Computed values

Crystal  Method  Work of separation [J/m²]  Shortest distance across [Å]  Interface dipole [eV]
tetragonal SnO$_{2}$(110) deposited on cubic CdO(100)  r2SCAN+rVV10  1.72  2.06  3.19